DFT results

| Crystal | Space group | Case | Method | Remark | E_surf [J/m²] |
|---|---|---|---|---|---|
| (101) Rb₂OsCl₄Br₂ surface | I4/mmm | 11.6 Å film | LDA | doubtful: it includes the strain energy of another functional's geometry | 0.1 |